amorphous In-Zn oxide (In:Zn = 1:5), Zn atom (bonded to 4 O; 2.97 Å from the defect) at interstitial H (charge +1; as a hydroxyl; nearest metals Zn at 2.4 Å, Zn at 2.5 Å, Zn at 2.5 Å, Zn at 2.6 Å and Zn at 2.6 Å) / HSE06 on r²SCAN geometries (remark: such values missed their lab check; a learned potential made the glass; includes a lasting rearrangement of the glass) / ⁶⁷Zn NQCC (C_Q) -13.9 MHz
amorphous In-Zn oxide (In:Zn = 1:2), Zn atom (bonded to 4 O; 2.76 Å from the defect) at an O vacancy (charge +2; the missing O was bonded to 4 Zn; nearest metals Zn at 2.0 Å, Zn at 2.4 Å, Zn at 2.8 Å, Zn at 2.8 Å and Zn at 3.1 Å) / HSE06 on r²SCAN geometries (remark: such values missed their lab check; a learned potential made the glass; includes a lasting rearrangement of the glass) / ⁶⁷Zn NQCC (C_Q) 25.2 MHz
gallium zinc oxide (amorphous, 1 Ga per 2 Zn), Zn atom (bonded to 4 O; 2.23 Å from the defect) at interstitial H (charge -1; as a hydroxyl; nearest metals Zn at 2.2 Å, Zn at 2.4 Å, Zn at 2.5 Å, Zn at 2.6 Å and Zn at 2.7 Å) / r²SCAN (remark: such values missed their lab check; a learned potential made the glass; metals trap two of the electrons, and in HSE06 such forms are almost never as stable as charge +1; includes a lasting rearrangement of the glass) / ⁶⁷Zn NQCC (C_Q) 21.3 MHz / η (EFG) 0.54
amorphous Ga-Zn oxide (Ga:Zn = 1:5), Zn atom (bonded to 4 O at 1.91 to 1.99 Å), defect-free, quenched sample 7 / HSE06 on r²SCAN geometries (remark: such values missed their lab check; a learned potential made the glass) / ⁶⁷Zn NQCC (C_Q) 15.7 MHz
amorphous 1:3:6 indium-gallium-zinc oxide, Zn atom (bonded to 5 O; 3.13 Å from the defect) at interstitial H (charge -1; as H on metal; nearest metals In at 1.8 Å, Zn at 1.9 Å, Zn at 2.5 Å, Zn at 3.0 Å and Zn at 3.0 Å) / r²SCAN (remark: such values missed their lab check; a learned potential made the glass; usually not the lowest form at this charge) / ⁶⁷Zn NQCC (C_Q) 36.1 MHz / η (EFG) 0.13
amorphous In-Zn oxide (In:Zn = 1:3), Zn atom (bonded to 4 O; 2.90 Å from the defect) at interstitial H (charge +1; as a hydroxyl; nearest metals Zn at 2.4 Å, Zn at 2.5 Å, In at 2.6 Å, In at 2.9 Å and Zn at 2.9 Å) / LAK on r²SCAN geometries (remark: such values missed their lab check; a learned potential made the glass; includes a lasting rearrangement of the glass; the sign means little, as η is near 1) / ⁶⁷Zn NQCC (C_Q) -18.2 MHz
gallium zinc oxide (amorphous, 1 Ga per 1 Zn), Zn atom (bonded to 3 O and 1 H; to 4 O without the defect; 1.73 Å from the defect) at an O vacancy holding one H (charge +1; as H on metal; the missing O was bonded to 2 Ga and 1 Zn; nearest metals Ga at 1.6 Å, Ga at 2.0 Å, Zn at 2.5 Å, Zn at 3.1 Å and Zn at 3.3 Å) / r²SCAN (remark: such values missed their lab check; a learned potential made the glass) / ⁶⁷Zn NQCC (C_Q) -20.4 MHz / η (EFG) 0.89